Computed values

Formula, Space group, Theory, Remark, Result, measured
GaSeSi2, #156, r²SCAN+rVV10, -, "κ_L along a at 300 K (BTE, r2SCAN) 32.63 W/(m·K); lattice thermal conductivity along the b axis at 300 K (BTE, r2SCAN) 32.63 W/(m·K); phonon thermal conductivity along the c axis at 300 K from r2SCAN Boltzmann transport calculations 0.93 W/(m·K); κ-weighted median phonon MFP (r2SCAN, BTE, 300 K) 94.9 nm; lattice contribution to the thermal conductivity at 300 K (directional average, single isotope per element, r2SCAN + BTE) 23.88 W/(m·K); τ_4ph⁻¹/τ_tot⁻¹ for heat-carrying modes (r2SCAN-BTE, T = 300 K) 6.8 %", -
CuInTe2, I-42d, r²SCAN+rVV10, -, "κ_L along a at 300 K (BTE, r2SCAN) 8.18 W/(m·K); lattice thermal conductivity along the b axis at 300 K (BTE, r2SCAN) 8.18 W/(m·K); phonon thermal conductivity along the c axis at 300 K from r2SCAN Boltzmann transport calculations 8.02 W/(m·K); κ-weighted median phonon MFP (r2SCAN, BTE, 300 K) 138.7 nm; lattice contribution to the thermal conductivity at 300 K (directional average, single isotope per element, r2SCAN + BTE) 8.23 W/(m·K); τ_4ph⁻¹/τ_tot⁻¹ for heat-carrying modes (r2SCAN-BTE, T = 300 K) 19.0 %", "thermal conductivity = 4.9 W/(m K) (chalcopyrite, 300 K)"
AuCuTe4W, #40, r²SCAN+rVV10, -, "κ_L along a at 300 K (BTE, r2SCAN) 2.55 W/(m·K); lattice thermal conductivity along the b axis at 300 K (BTE, r2SCAN) 2.35 W/(m·K); phonon thermal conductivity along the c axis at 300 K from r2SCAN Boltzmann transport calculations 1.02 W/(m·K); κ-weighted median phonon MFP (r2SCAN, BTE, 300 K) 61.3 nm; lattice contribution to the thermal conductivity at 300 K (directional average, single isotope per element, r2SCAN + BTE) 1.99 W/(m·K); τ_4ph⁻¹/τ_tot⁻¹ for heat-carrying modes (r2SCAN-BTE, T = 300 K) 12.0 %", -
ordered MgSe0.75S0.25, #160, r²SCAN+rVV10, -, "κ_L along a at 300 K (BTE, r2SCAN) 18.15 W/(m·K); lattice thermal conductivity along the b axis at 300 K (BTE, r2SCAN) 18.15 W/(m·K); phonon thermal conductivity along the c axis at 300 K from r2SCAN Boltzmann transport calculations 12.17 W/(m·K); κ-weighted median phonon MFP (r2SCAN, BTE, 300 K) 72.2 nm; lattice contribution to the thermal conductivity at 300 K (directional average, single isotope per element, r2SCAN + BTE) 17.27 W/(m·K); τ_4ph⁻¹/τ_tot⁻¹ for heat-carrying modes (r2SCAN-BTE, T = 300 K) 14.3 %", -
Au7Ga3InO14Rh3, #147, r2SCAN, -, "κ_L along a at 300 K (BTE, r2SCAN) 11.02 W/(m·K); lattice thermal conductivity along the b axis at 300 K (BTE, r2SCAN) 11.02 W/(m·K); phonon thermal conductivity along the c axis at 300 K from r2SCAN Boltzmann transport calculations 17.42 W/(m·K); κ-weighted median phonon MFP (r2SCAN, BTE, 300 K) 108.4 nm; lattice contribution to the thermal conductivity at 300 K (directional average, single isotope per element, r2SCAN + BTE) 13.18 W/(m·K); τ_4ph⁻¹/τ_tot⁻¹ for heat-carrying modes (r2SCAN-BTE, T = 300 K) 15.9 %", -
antimony tritelluride (Sb2Te3), #12, r²SCAN+rVV10, -, "κ_L along a at 300 K (BTE, r2SCAN) 0.66 W/(m·K); lattice thermal conductivity along the b axis at 300 K (BTE, r2SCAN) 1.86 W/(m·K); phonon thermal conductivity along the c axis at 300 K from r2SCAN Boltzmann transport calculations 1.03 W/(m·K); κ-weighted median phonon MFP (r2SCAN, BTE, 300 K) 18.7 nm; lattice contribution to the thermal conductivity at 300 K (directional average, single isotope per element, r2SCAN + BTE) 1.18 W/(m·K); τ_4ph⁻¹/τ_tot⁻¹ for heat-carrying modes (r2SCAN-BTE, T = 300 K) 8.4 %", "Sb2Te3 (R-3m): thermal conductivity = 4 W/(m K) (in the basal plane, bulk, approximate), thermal conductivity = 1 W/(m K) (along c, bulk, approximate)"
As4PdS2Se6Tl2, #2, r²SCAN+rVV10, -, "κ_L along a at 300 K (BTE, r2SCAN) 0.67 W/(m·K); lattice thermal conductivity along the b axis at 300 K (BTE, r2SCAN) 0.35 W/(m·K); phonon thermal conductivity along the c axis at 300 K from r2SCAN Boltzmann transport calculations 0.26 W/(m·K); κ-weighted median phonon MFP (r2SCAN, BTE, 300 K) 10.2 nm; lattice contribution to the thermal conductivity at 300 K (directional average, single isotope per element, r2SCAN + BTE) 0.45 W/(m·K); τ_4ph⁻¹/τ_tot⁻¹ for heat-carrying modes (r2SCAN-BTE, T = 300 K) 16.2 %", -
Y3ONS2, C2/m, r2SCAN, -, "κ_L along a at 300 K (BTE, r2SCAN) 6.59 W/(m·K); lattice thermal conductivity along the b axis at 300 K (BTE, r2SCAN) 11.07 W/(m·K); phonon thermal conductivity along the c axis at 300 K from r2SCAN Boltzmann transport calculations 5.22 W/(m·K); κ-weighted median phonon MFP (r2SCAN, BTE, 300 K) 54.8 nm; lattice contribution to the thermal conductivity at 300 K (directional average, single isotope per element, r2SCAN + BTE) 7.65 W/(m·K); τ_4ph⁻¹/τ_tot⁻¹ for heat-carrying modes (r2SCAN-BTE, T = 300 K) 6.8 %", -
Cu2S3Si, #36, r2SCAN, -, "κ_L along a at 300 K (BTE, r2SCAN) 5.81 W/(m·K); lattice thermal conductivity along the b axis at 300 K (BTE, r2SCAN) 5.82 W/(m·K); phonon thermal conductivity along the c axis at 300 K from r2SCAN Boltzmann transport calculations 6.30 W/(m·K); κ-weighted median phonon MFP (r2SCAN, BTE, 300 K) 209.1 nm; lattice contribution to the thermal conductivity at 300 K (directional average, single isotope per element, r2SCAN + BTE) 6.01 W/(m·K); τ_4ph⁻¹/τ_tot⁻¹ for heat-carrying modes (r2SCAN-BTE, T = 300 K) 14.6 %", "thermal conductivity = 2.3 W/(m K) (high-temperature form, 300 K), thermal conductivity = 2.3 W/(m K) (high-temperature allotrope, polycrystal, 298 K)"
lithium disilicate (Li2Si2O5), #60, r2SCAN, -, "κ_L along a at 300 K (BTE, r2SCAN) 7.63 W/(m·K); lattice thermal conductivity along the b axis at 300 K (BTE, r2SCAN) 9.57 W/(m·K); phonon thermal conductivity along the c axis at 300 K from r2SCAN Boltzmann transport calculations 6.78 W/(m·K); κ-weighted median phonon MFP (r2SCAN, BTE, 300 K) 48.6 nm; lattice contribution to the thermal conductivity at 300 K (directional average, single isotope per element, r2SCAN + BTE) 8.12 W/(m·K); τ_4ph⁻¹/τ_tot⁻¹ for heat-carrying modes (r2SCAN-BTE, T = 300 K) 15.6 %", -
CdGa4Sb4Se, R3m, r²SCAN+rVV10, -, "κ_L along a at 300 K (BTE, r2SCAN) 12.88 W/(m·K); lattice thermal conductivity along the b axis at 300 K (BTE, r2SCAN) 12.88 W/(m·K); phonon thermal conductivity along the c axis at 300 K from r2SCAN Boltzmann transport calculations 7.54 W/(m·K); κ-weighted median phonon MFP (r2SCAN, BTE, 300 K) 118.1 nm; lattice contribution to the thermal conductivity at 300 K (directional average, single isotope per element, r2SCAN + BTE) 11.31 W/(m·K); τ_4ph⁻¹/τ_tot⁻¹ for heat-carrying modes (r2SCAN-BTE, T = 300 K) 17.8 %", -
Al2LiPS2, #58, r2SCAN, -, "κ_L along a at 300 K (BTE, r2SCAN) 7.33 W/(m·K); lattice thermal conductivity along the b axis at 300 K (BTE, r2SCAN) 20.21 W/(m·K); phonon thermal conductivity along the c axis at 300 K from r2SCAN Boltzmann transport calculations 31.89 W/(m·K); κ-weighted median phonon MFP (r2SCAN, BTE, 300 K) 99.8 nm; lattice contribution to the thermal conductivity at 300 K (directional average, single isotope per element, r2SCAN + BTE) 20.19 W/(m·K); τ_4ph⁻¹/τ_tot⁻¹ for heat-carrying modes (r2SCAN-BTE, T = 300 K) 11.1 %", -
Gd5Y3O12, I212121, r2SCAN, without scattering by spins, "κ_L along a at 300 K (BTE, r2SCAN) 9.86 W/(m·K); lattice thermal conductivity along the b axis at 300 K (BTE, r2SCAN) 9.88 W/(m·K); phonon thermal conductivity along the c axis at 300 K from r2SCAN Boltzmann transport calculations 9.53 W/(m·K); lattice contribution to the thermal conductivity at 300 K (directional average, single isotope per element, r2SCAN + BTE) 9.81 W/(m·K); r2SCAN-BTE phonon thermal conductivity at 300 K, maximised over all directions 9.88 W/(m·K)", -
BeCd4Se5, #82, r²SCAN+rVV10, -, "κ_L along a at 300 K (BTE, r2SCAN) 4.14 W/(m·K); lattice thermal conductivity along the b axis at 300 K (BTE, r2SCAN) 4.14 W/(m·K); phonon thermal conductivity along the c axis at 300 K from r2SCAN Boltzmann transport calculations 3.33 W/(m·K); κ-weighted median phonon MFP (r2SCAN, BTE, 300 K) 166.2 nm; lattice contribution to the thermal conductivity at 300 K (directional average, single isotope per element, r2SCAN + BTE) 3.91 W/(m·K); τ_4ph⁻¹/τ_tot⁻¹ for heat-carrying modes (r2SCAN-BTE, T = 300 K) 17.6 %", -
AgLaSe2, #113, r²SCAN+rVV10, -, "κ_L along a at 300 K (BTE, r2SCAN) 0.94 W/(m·K); lattice thermal conductivity along the b axis at 300 K (BTE, r2SCAN) 0.94 W/(m·K); phonon thermal conductivity along the c axis at 300 K from r2SCAN Boltzmann transport calculations 1.00 W/(m·K); κ-weighted median phonon MFP (r2SCAN, BTE, 300 K) 9.6 nm; lattice contribution to the thermal conductivity at 300 K (directional average, single isotope per element, r2SCAN + BTE) 0.97 W/(m·K); τ_4ph⁻¹/τ_tot⁻¹ for heat-carrying modes (r2SCAN-BTE, T = 300 K) 19.7 %", -
AgAl4InTe8, #5, r²SCAN+rVV10, -, "κ_L along a at 300 K (BTE, r2SCAN) 2.35 W/(m·K); lattice thermal conductivity along the b axis at 300 K (BTE, r2SCAN) 2.40 W/(m·K); phonon thermal conductivity along the c axis at 300 K from r2SCAN Boltzmann transport calculations 2.38 W/(m·K); κ-weighted median phonon MFP (r2SCAN, BTE, 300 K) 95.8 nm; lattice contribution to the thermal conductivity at 300 K (directional average, single isotope per element, r2SCAN + BTE) 2.40 W/(m·K); τ_4ph⁻¹/τ_tot⁻¹ for heat-carrying modes (r2SCAN-BTE, T = 300 K) 12.5 %", -
MgCdZnAs2, I41/acd, r²SCAN+rVV10, -, "κ_L along a at 300 K (BTE, r2SCAN) 0.88 W/(m·K); lattice thermal conductivity along the b axis at 300 K (BTE, r2SCAN) 0.88 W/(m·K); phonon thermal conductivity along the c axis at 300 K from r2SCAN Boltzmann transport calculations 0.76 W/(m·K); κ-weighted median phonon MFP (r2SCAN, BTE, 300 K) 44.5 nm; lattice contribution to the thermal conductivity at 300 K (directional average, single isotope per element, r2SCAN + BTE) 0.84 W/(m·K); τ_4ph⁻¹/τ_tot⁻¹ for heat-carrying modes (r2SCAN-BTE, T = 300 K) 11.2 %", -
SrMg5P4, P-3m1, r2SCAN, -, "κ_L along a at 300 K (BTE, r2SCAN) 2.44 W/(m·K); lattice thermal conductivity along the b axis at 300 K (BTE, r2SCAN) 2.44 W/(m·K); phonon thermal conductivity along the c axis at 300 K from r2SCAN Boltzmann transport calculations 2.13 W/(m·K); κ-weighted median phonon MFP (r2SCAN, BTE, 300 K) 12.5 nm; lattice contribution to the thermal conductivity at 300 K (directional average, single isotope per element, r2SCAN + BTE) 2.36 W/(m·K); τ_4ph⁻¹/τ_tot⁻¹ for heat-carrying modes (r2SCAN-BTE, T = 300 K) 14.2 %", -
magnesium cobaltite (MgCo2O4), #10, r2SCAN, -, "κ_L along a at 300 K (BTE, r2SCAN) 34.96 W/(m·K); lattice thermal conductivity along the b axis at 300 K (BTE, r2SCAN) 47.10 W/(m·K); phonon thermal conductivity along the c axis at 300 K from r2SCAN Boltzmann transport calculations 15.33 W/(m·K); κ-weighted median phonon MFP (r2SCAN, BTE, 300 K) 37.7 nm; lattice contribution to the thermal conductivity at 300 K (directional average, single isotope per element, r2SCAN + BTE) 32.11 W/(m·K); τ_4ph⁻¹/τ_tot⁻¹ for heat-carrying modes (r2SCAN-BTE, T = 300 K) 4.2 %", -
CdCu2GeS2Se2, #5, r2SCAN, -, "κ_L along a at 300 K (BTE, r2SCAN) 3.61 W/(m·K); lattice thermal conductivity along the b axis at 300 K (BTE, r2SCAN) 3.70 W/(m·K); phonon thermal conductivity along the c axis at 300 K from r2SCAN Boltzmann transport calculations 3.87 W/(m·K); κ-weighted median phonon MFP (r2SCAN, BTE, 300 K) 139.8 nm; lattice contribution to the thermal conductivity at 300 K (directional average, single isotope per element, r2SCAN + BTE) 3.71 W/(m·K); τ_4ph⁻¹/τ_tot⁻¹ for heat-carrying modes (r2SCAN-BTE, T = 300 K) 15.1 %", -
yttrium indium oxide (YInO3), #185, r2SCAN, -, "κ_L along a at 300 K (BTE, r2SCAN) 12.12 W/(m·K); lattice thermal conductivity along the b axis at 300 K (BTE, r2SCAN) 12.12 W/(m·K); phonon thermal conductivity along the c axis at 300 K from r2SCAN Boltzmann transport calculations 13.32 W/(m·K); κ-weighted median phonon MFP (r2SCAN, BTE, 300 K) 104.9 nm; lattice contribution to the thermal conductivity at 300 K (directional average, single isotope per element, r2SCAN + BTE) 12.63 W/(m·K); τ_4ph⁻¹/τ_tot⁻¹ for heat-carrying modes (r2SCAN-BTE, T = 300 K) 3.0 %", -
Ag2AuP6Sn5, #8, r2SCAN, -, "κ_L along a at 300 K (BTE, r2SCAN) 0.59 W/(m·K); lattice thermal conductivity along the b axis at 300 K (BTE, r2SCAN) 0.49 W/(m·K); phonon thermal conductivity along the c axis at 300 K from r2SCAN Boltzmann transport calculations 0.56 W/(m·K); κ-weighted median phonon MFP (r2SCAN, BTE, 300 K) 16.5 nm; lattice contribution to the thermal conductivity at 300 K (directional average, single isotope per element, r2SCAN + BTE) 0.54 W/(m·K); τ_4ph⁻¹/τ_tot⁻¹ for heat-carrying modes (r2SCAN-BTE, T = 300 K) 24.0 %", -
Li4Ba3As4, Immm, r2SCAN, -, "κ_L along a at 300 K (BTE, r2SCAN) 1.91 W/(m·K); lattice thermal conductivity along the b axis at 300 K (BTE, r2SCAN) 1.52 W/(m·K); phonon thermal conductivity along the c axis at 300 K from r2SCAN Boltzmann transport calculations 1.04 W/(m·K); κ-weighted median phonon MFP (r2SCAN, BTE, 300 K) 17.0 nm; lattice contribution to the thermal conductivity at 300 K (directional average, single isotope per element, r2SCAN + BTE) 1.50 W/(m·K); τ_4ph⁻¹/τ_tot⁻¹ for heat-carrying modes (r2SCAN-BTE, T = 300 K) 11.1 %", -
ordered RbGa0.5Al0.5Sn2, #4, r2SCAN, -, "κ_L along a at 300 K (BTE, r2SCAN) 1.00 W/(m·K); lattice thermal conductivity along the b axis at 300 K (BTE, r2SCAN) 0.71 W/(m·K); phonon thermal conductivity along the c axis at 300 K from r2SCAN Boltzmann transport calculations 0.97 W/(m·K); κ-weighted median phonon MFP (r2SCAN, BTE, 300 K) 23.1 nm; lattice contribution to the thermal conductivity at 300 K (directional average, single isotope per element, r2SCAN + BTE) 0.90 W/(m·K); τ_4ph⁻¹/τ_tot⁻¹ for heat-carrying modes (r2SCAN-BTE, T = 300 K) 10.0 %", -
ordered Mg0.5Cd0.5GeAs2, #82, r²SCAN+rVV10, -, "κ_L along a at 300 K (BTE, r2SCAN) 8.64 W/(m·K); lattice thermal conductivity along the b axis at 300 K (BTE, r2SCAN) 8.64 W/(m·K); phonon thermal conductivity along the c axis at 300 K from r2SCAN Boltzmann transport calculations 8.06 W/(m·K); κ-weighted median phonon MFP (r2SCAN, BTE, 300 K) 212.0 nm; lattice contribution to the thermal conductivity at 300 K (directional average, single isotope per element, r2SCAN + BTE) 8.60 W/(m·K); τ_4ph⁻¹/τ_tot⁻¹ for heat-carrying modes (r2SCAN-BTE, T = 300 K) 11.4 %", -
BeB2S4, Pc, r2SCAN, -, "κ_L along a at 300 K (BTE, r2SCAN) 37.74 W/(m·K); lattice thermal conductivity along the b axis at 300 K (BTE, r2SCAN) 42.50 W/(m·K); phonon thermal conductivity along the c axis at 300 K from r2SCAN Boltzmann transport calculations 49.17 W/(m·K); κ-weighted median phonon MFP (r2SCAN, BTE, 300 K) 177.0 nm; lattice contribution to the thermal conductivity at 300 K (directional average, single isotope per element, r2SCAN + BTE) 44.54 W/(m·K); τ_4ph⁻¹/τ_tot⁻¹ for heat-carrying modes (r2SCAN-BTE, T = 300 K) 2.2 %", -
Al2MgTe4, #82, r²SCAN+rVV10, -, "κ_L along a at 300 K (BTE, r2SCAN) 4.62 W/(m·K); lattice thermal conductivity along the b axis at 300 K (BTE, r2SCAN) 4.62 W/(m·K); phonon thermal conductivity along the c axis at 300 K from r2SCAN Boltzmann transport calculations 6.09 W/(m·K); κ-weighted median phonon MFP (r2SCAN, BTE, 300 K) 75.0 nm; lattice contribution to the thermal conductivity at 300 K (directional average, single isotope per element, r2SCAN + BTE) 5.27 W/(m·K); τ_4ph⁻¹/τ_tot⁻¹ for heat-carrying modes (r2SCAN-BTE, T = 300 K) 9.0 %", -
ordered Cs0.25Rb0.75IrTaO6, #149, r2SCAN, without scattering by spins, "κ_L along a at 300 K (BTE, r2SCAN) 2.22 W/(m·K); lattice thermal conductivity along the b axis at 300 K (BTE, r2SCAN) 2.22 W/(m·K); phonon thermal conductivity along the c axis at 300 K from r2SCAN Boltzmann transport calculations 0.48 W/(m·K); lattice contribution to the thermal conductivity at 300 K (directional average, single isotope per element, r2SCAN + BTE) 1.64 W/(m·K); r2SCAN-BTE phonon thermal conductivity at 300 K, maximised over all directions 2.22 W/(m·K)", -
BaCsO20Rb5Si8, #6, r2SCAN, -, "κ_L along a at 300 K (BTE, r2SCAN) 1.16 W/(m·K); lattice thermal conductivity along the b axis at 300 K (BTE, r2SCAN) 0.56 W/(m·K); phonon thermal conductivity along the c axis at 300 K from r2SCAN Boltzmann transport calculations 0.49 W/(m·K); κ-weighted median phonon MFP (r2SCAN, BTE, 300 K) 1.5 nm; lattice contribution to the thermal conductivity at 300 K (directional average, single isotope per element, r2SCAN + BTE) 0.73 W/(m·K); τ_4ph⁻¹/τ_tot⁻¹ for heat-carrying modes (r2SCAN-BTE, T = 300 K) 17.0 %", -
CrMoS2Se2, #187, r²SCAN+rVV10, without scattering by spins, "κ_L along a at 300 K (BTE, r2SCAN) 62.35 W/(m·K); lattice thermal conductivity along the b axis at 300 K (BTE, r2SCAN) 62.35 W/(m·K); phonon thermal conductivity along the c axis at 300 K from r2SCAN Boltzmann transport calculations 1.50 W/(m·K); lattice contribution to the thermal conductivity at 300 K (directional average, single isotope per element, r2SCAN + BTE) 47.65 W/(m·K); r2SCAN-BTE phonon thermal conductivity at 300 K, maximised over all directions 62.35 W/(m·K)", -
ordered Hg0.25Zn0.75Se, #31, r²SCAN+rVV10, -, "κ_L along a at 300 K (BTE, r2SCAN) 2.83 W/(m·K); lattice thermal conductivity along the b axis at 300 K (BTE, r2SCAN) 2.27 W/(m·K); phonon thermal conductivity along the c axis at 300 K from r2SCAN Boltzmann transport calculations 2.83 W/(m·K); κ-weighted median phonon MFP (r2SCAN, BTE, 300 K) 59.4 nm; lattice contribution to the thermal conductivity at 300 K (directional average, single isotope per element, r2SCAN + BTE) 2.68 W/(m·K); 4-phonon to total scattering rate ratio τ_4ph⁻¹/τ_tot⁻¹ for heat-carrying modes at 300 K (r2SCAN with dispersion correction) 19 %", -
AlCuMg30O32, #123, r2SCAN, -, "κ_L along a at 300 K (BTE, r2SCAN) 20.41 W/(m·K); lattice thermal conductivity along the b axis at 300 K (BTE, r2SCAN) 20.41 W/(m·K); phonon thermal conductivity along the c axis at 300 K from r2SCAN Boltzmann transport calculations 20.10 W/(m·K); κ-weighted median phonon MFP (r2SCAN, BTE, 300 K) 98.4 nm; lattice contribution to the thermal conductivity at 300 K (directional average, single isotope per element, r2SCAN + BTE) 21.00 W/(m·K); τ_4ph⁻¹/τ_tot⁻¹ for heat-carrying modes (r2SCAN-BTE, T = 300 K) 6.7 %", -